First-principles data

With r2SCAN, we obtain for orthorhombic F18Pb2SrZr3 (Immm) a mixing enthalpy with respect to Fm-3m SrZrF6 and Fm-3m PbZrF6 of 0.135 meV per atom.